Formula; Case; Theory; Remark; Result
one Mo atom on a free-standing 1H-WS2 sheet with an O impurity on one S site of the upper surface; where it lands from above; r²SCAN+rVV10; this method missed its lab check; height relative to the layer mid-plane (negative below) 2.38 Å
one Co atom on free-standing monolayer 1H-WS2 with one S vacancy in the upper face; where it lands from above; r²SCAN+rVV10; this method missed its lab check; height relative to the layer mid-plane (negative below) 1.76 Å
Mo/h-BN free-standing monolayer with a pentagon-heptagon grain boundary, tilt angle 21.8°, homoelemental N-N bonds (one Mo atom); where it lands from below; r²SCAN+rVV10; this method missed its lab check; height relative to the layer mid-plane (negative below) -2.92 Å
lone sodium adatom on suspended monolayer 1H-MoSe2 with one Mo and three of its coordinating Se atoms missing, cut from the upper surface; where it lands from above; r²SCAN+rVV10; this method missed its lab check; height relative to the layer mid-plane (negative below) 2.47 Å
isolated Co atom on defective free-standing ML 1H-MoSe2 (one V_Se, upper Se sublayer); where it lands from below; r²SCAN+rVV10; this method missed its lab check; height relative to the layer mid-plane (negative below) -2.70 Å
one In atom on a free-standing 1H-MoS2 sheet with an O impurity on one S site of the upper surface; where it lands from below; r²SCAN+rVV10; this method missed its lab check; height relative to the layer mid-plane (negative below) -3.75 Å
one Au atom on a free-standing 1H-MoSe2 sheet with an O impurity on one Se site of the upper surface; at the transition state for passing through; r²SCAN+rVV10; -; "height relative to the layer mid-plane (negative below) -0.77 Å; Bader effective charge of Au, positive for electron loss -0.23 e; Hirshfeld spin population of Au, N↑ − N↓ 0.03 μ_B; N↑ − N↓ 1 μ_B; minimum Au–Se separation 2.39 Å; minimum Au–Mo separation 2.52 Å"
one Na atom on a free-standing 1H-MoS2 sheet with an O impurity on one S site of the upper surface; where it lands from below; r²SCAN+rVV10; this method missed its lab check; height relative to the layer mid-plane (negative below) -3.61 Å
1T-PtS2 monolayer, free-standing, with one top-side S point vacancy and one Ga atom; at the transition state for passing through; r²SCAN+rVV10; -; "height relative to the layer mid-plane (negative below) 0.25 Å; Bader effective charge of Ga, positive for electron loss 1.02 e; Hirshfeld spin population of Ga, N↑ − N↓ 0.03 μ_B; N↑ − N↓ 1 μ_B; minimum Ga–Pt separation 2.33 Å; sheet deformation energy 3.76 eV"
1T-HfS2 monolayer, free-standing, with one top-side S point vacancy and one Mn atom; where it lands from below; r²SCAN+rVV10; this method missed its lab check; height relative to the layer mid-plane (negative below) -1.77 Å
single Fe atom on freestanding monolayer h-BN with one N vacancy; where it lands from below; r²SCAN+rVV10; this method missed its lab check; height relative to the layer mid-plane (negative below) -1.39 Å
one Cu atom on free-standing monolayer GaS with one S vacancy in the upper face; where it lands from above; r²SCAN+rVV10; this method missed its lab check; height relative to the layer mid-plane (negative below) 2.33 Å
one K atom on free-standing monolayer 1H-WS2 with O in place of one S of the upper face; where it lands from below; r²SCAN+rVV10; this method missed its lab check; height relative to the layer mid-plane (negative below) -4.07 Å
single B atom on a freestanding h-BN monolayer with one N vacancy; the relaxed defect's two sides differ, and one is called the upper, at the transition state for passing through; r²SCAN+rVV10; changing places with one of the sheet's atoms may be far easier; "height above the sheet's mid-plane 0.00 Å; Bader net charge Q_B 0.79 e; magnetic moment in the PAW sphere of B 0.00 μB; shortest distance from the guest B to the sheet's B 1.58 Å; maximum atomic displacement in the sheet 0.50 Å; deformation energy E_def of the sheet 1.53 eV"
1T-TiS2 monolayer, free-standing, with one top-side S point vacancy and one Ni atom; where it lands from below; r²SCAN+rVV10; this method missed its lab check; height relative to the layer mid-plane (negative below) -1.39 Å
one Ni atom on free-standing monolayer 1T-HfSe2 with one Se vacancy in the upper face; where it lands from below; r²SCAN+rVV10; this method missed its lab check; height relative to the layer mid-plane (negative below) -1.09 Å
one Ne atom on free-standing monolayer h-BN with a ten-atom hole (two fused rings) whose 8 rim atoms each carry one H; the relaxed defect's two sides differ, and one is called the upper, in its physisorption well on the upper side; r²SCAN+rVV10; -; "height above the sheet's mid-plane 1.61 Å; lateral distance d_lat to the centre of the defect 0.49 Å; Bader net charge Q_Ne -0.01 e; shortest distance between the guest Ne and the H atoms of the sheet 2.65 Å; shortest distance between the guest Ne and the N atoms of the sheet 3.29 Å; maximum atomic displacement in the sheet 0.22 Å"
1T-HfS2 monolayer, free-standing, with one top-side S point vacancy and one Cu atom; at the transition state for passing through; r²SCAN+rVV10; -; "height relative to the layer mid-plane (negative below) 0.11 Å; Bader effective charge of Cu, positive for electron loss -0.36 e; minimum Cu–Hf separation 2.46 Å; minimum Cu–S separation 2.53 Å; sheet deformation energy 0.26 eV"
1T-TiS2 monolayer, free-standing, with one top-side S point vacancy and one Cu atom; where it lands from above; r²SCAN+rVV10; this method missed its lab check; height relative to the layer mid-plane (negative below) 1.16 Å
one Ni atom on free-standing monolayer 1H-WS2 with O in place of one S of the upper face; where it lands from below; r²SCAN+rVV10; this method missed its lab check; height relative to the layer mid-plane (negative below) -2.52 Å
one Cr atom on a free-standing 1H-MoSe2 sheet with an O impurity on one Se site of the upper surface; where it lands from above; r²SCAN+rVV10; this method missed its lab check; height relative to the layer mid-plane (negative below) 2.87 Å
1T-HfS2 monolayer, free-standing, with one top-side S point vacancy and one Co atom; where it lands from below; r²SCAN+rVV10; this method missed its lab check; height relative to the layer mid-plane (negative below) -1.29 Å
Na/h-BN free-standing monolayer with a pentagon-heptagon grain boundary, tilt angle 21.8°, homoelemental B-B bonds (one Na atom); where it lands from above; r²SCAN+rVV10; this method missed its lab check; height relative to the layer mid-plane (negative below) 2.45 Å
one Ca atom on free-standing monolayer 1H-MoSe2 with one Se vacancy in the upper face; where it lands from below; r²SCAN+rVV10; this method missed its lab check; height relative to the layer mid-plane (negative below) -3.46 Å
Br/1H-WS2 (one Br atom, free-standing monolayer, one top-side V_S); where it lands from above; r²SCAN+rVV10; -; "height above the sheet's mid-plane 1.99 Å; Bader net charge Q_Br -0.42 e; magnetic moment in the PAW sphere of Br 0.08 μB; shortest distance between the guest Br and the W atoms of the sheet 2.64 Å; maximum atomic displacement in the sheet 0.25 Å; total m_spin 1 μ_B"
single K atom on freestanding GaS monolayer with one S vacancy in the top S layer; where it lands from below; r²SCAN+rVV10; this method missed its lab check; height relative to the layer mid-plane (negative below) -4.65 Å
lone tin adatom on suspended monolayer 1H-MoS2 with one Mo and three of its coordinating S atoms missing, cut from the upper surface; where it lands from below; r²SCAN+rVV10; this method missed its lab check; height relative to the layer mid-plane (negative below) -2.70 Å
single Fe atom on freestanding InSe monolayer with one Se vacancy in the top Se layer; at its deepest site; r²SCAN+rVV10; -; "height relative to the layer mid-plane (negative below) 0.27 Å; Bader effective charge of Fe, positive for electron loss -0.05 e; Hirshfeld spin population of Fe, N↑ − N↓ 2.15 μ_B; N↑ − N↓ 2 μ_B; minimum Fe–In separation 2.53 Å"
one Au atom on free-standing monolayer 1H-MoTe2 with one Te vacancy in the upper face; where it lands from below; r²SCAN+rVV10; this method missed its lab check; height relative to the layer mid-plane (negative below) -3.81 Å
one Au atom on free-standing monolayer h-BN with a single N vacancy; where it lands from above; r²SCAN+rVV10; this method missed its lab check; height relative to the layer mid-plane (negative below) 1.84 Å
one Ru atom on free-standing monolayer 1T-HfS2 with one S vacancy in the upper face; where it lands from below; r²SCAN+rVV10; this method missed its lab check; height relative to the layer mid-plane (negative below) -1.48 Å
1T-SnS2 monolayer, free-standing, with one top-side S point vacancy and one Sn atom; where it lands from above; r²SCAN+rVV10; this method missed its lab check; height relative to the layer mid-plane (negative below) 2.57 Å